Compound & Space group & Case & Method & Result \\
\hline
Fe5B2 & C2/c, No. 15 & - & GGA-PBEsol & mean distance between the Fe site and its first-shell neighbors 2.061 angstrom \\
PbRuO3 & Pnma, No. 62 & at 2 GPa & GGA-PBEsol & density of states within about 0.4 eV of the Fermi energy 0.676 states/eV per atom; spin polarization near the Fermi level -12.78 %; largest atomic spin magnetic moment 0.523 Bohr magnetons \\